Compound	Symmetry	Functional	Result
CuO7P2Zn	P-1	r²SCAN+U	Neel temperature 8.0 K; mean field temperature 14 K; Curie Weiss temperature -13 K; magnon bandwidth 7.6 meV; fastest magnon speed 5.5 km/s; slowest magnon speed 0.76 km/s
Sr2CrSbO6	C2/m	r²SCAN+U	electrons per atom (filled shells, O 2p) 5.2; band centre from the valence band top (filled shells, O 2p) -2.85 eV
Ga7Mg2Zn2	C2/m	r2SCAN	volume 18.4 Å³ per atom
CsRbS4W	P2_1/m	r²SCAN+rVV10	hole mass (along b) 0.84 m_e; hole mass (along a) 1.4 m_e